Simulation summary

MnAu2Sn6 (Immm), (100) surface, 9.0 Å film
functional: GGA-PBEsol
surface energy γ: 0.66 J m⁻²

YRu4Sn6 (I-42m), (001) surface, 9.8 Å film
functional: r2SCAN+SOC
remark: doubtful: it includes the strain energy of another functional's geometry
surface energy γ: 1.54 J m⁻²

monoclinic Al₂CoSi₂(010) slab (C2/m), 7.3 Å film
functional: HISS
N(E) within ~0.2 eV of EF: 0.192 states/eV per atom

ZrIr2In (P4/mmm), Hf substituting for Zr, 1 in 8
functional: PET-OMAD-S (machine-learned potential)
substitution energy: -0.14 eV

AlGeSc, film with its surfaces parallel to the (100) planes, about 8 Å thick (on the ordered crystal's own axes)
functional: HSE06 hybrid DFT
N(E) within ~0.2 eV of EF: 0.343 states/eV per atom

orthorhombic NTi₄ (Cmmm), neutral interstitial N (Nᵢ), 30-atom cell, Ti-rich
functional: r2SCAN meta-GGA
ΔEf: -0.16 eV

orthorhombic Ag₅NiPt₂ (Cmmm)
functional: EAM (force field)
VRH shear modulus G: 44.32 GPa
aggregate Young's modulus Y (VRH): 120.4 GPa
max. Γ phonon freq. (computed cell): 203.5 cm^-1
excess enthalpy over a mechanical mixture of Cmmm Pt₃Ag₅ and Cmmm Ni₃Ag₅: 19.70 meV/atom
polycrystalline Poisson's ratio ν (Hill average): 0.359
longitudinal sound velocity vl (polycrystalline): 3.885 km/s

tetragonal InMgPdTi (P4mm), Cd substitutional on In (Cd_In), 1 in 8
functional: PET-OMAD-S (machine-learned potential)
substitution energy: 0.19 eV

SrCa2LaIr (P4/mmm)
functional: HSE06 hybrid DFT
bulk modulus B0: 34 GPa

Sr4Ti3O10 (I4/mmm), Y substituting for Sr (9-fold site), 25% Y
functional: optB86b-vdW
remark: doubtful
total spin moment ms of the cell: 0.283 μB
maximum atom-resolved spin moment: 0.129 μB

Ti5MoSe8 (Pm), middle pair
functional: r2SCAN meta-GGA
lattice constant a: 9.696 angstrom
b lattice parameter: 7.110 angstrom
c-axis length: 9.888 angstrom
shortest Mo–Mo distance: 3.555 angstrom

trigonal As₂LaLi₃(101̄0) slab (P3̄m1), 18.7 Å film
functional: r2SCAN meta-GGA
surface energy γ: 1.15 J m⁻²

triclinic Co₆NiRh₄Ru (P1̄)
functional: r2SCAN meta-GGA
remark: doubtful
bulk modulus B0: 222 GPa

cubic CdO₂ (Pa3̄)
functional: DD-r2SCANH
calculated band-gap energy: 3.97 eV

hexagonal β-CCuNS, Se substitutional on N (Se_N), 1 in 8
functional: GGA-PBEsol
total spin moment ms of the cell: 1 μB
maximum atom-resolved spin moment: 0.248 μB

tetragonal CoMnNi₃Pd₃ (P4mm)
functional: r2SCAN meta-GGA
spin polarization near the Fermi level: -58.29 %
maximum atom-resolved spin moment: 3.862 μB

trigonal Ga₂In₆SSe₇ (P3m1)
functional: r2SCAN+D3(BJ)
lattice constant a: 3.929 angstrom
c-axis length: 33.42 angstrom

tetragonal Ag₃AuSc₂ (P4mm), Mg substitutional on Sc (Mg_Sc) (next to 9 Ag and 1 Au), 1 in 8
functional: TASK
N(E) within ~0.4 eV of EF: 0.371 states/eV per atom

orthorhombic Cl₃RbSr(001) slab (Pnma), 11.4 Å film
functional: r2SCAN meta-GGA
surface energy γ: 0.29 J m⁻²

trigonal AgCdNaSe₂(112̄0) slab (P3m1), 6.5 Å film
functional: HSE06 hybrid DFT
calculated band-gap energy: 2.03 eV

trigonal OZr₂ (P3̄m1), neutral interstitial O (Oᵢ), 27-atom cell, O-rich
functional: DFT-LDA
remark: doubtful: it includes the strain energy of another functional's geometry
ΔEf: -6.61 eV

beta-C₂NiO₄, Cu substitutional on Ni (Cu_Ni), 1 in 4
functional: r2SCAN meta-GGA
remark: not the ground state; doubtful
maximum atom-resolved spin moment: 1.702 μB

hexagonal CdO(0001) slab (P6₃/mmc), 11.8 Å film
functional: PET-OMat-S (machine-learned potential)
surface energy γ: 0.45 J m⁻²
experimental value: CdO (Fm-3m): mean surface energy = 0.5 J/m² (rough surface enthalpy from heat of dissolution of powder, heat of solution calorimetry)

rhombohedral double perovskite Ba₂BiO₆Ta, Gd substitutional on Ta (Gd_Ta), 1 in 4
functional: GGA-PBEsol
remark: doubtful
total spin moment ms of the cell: 5.048 μB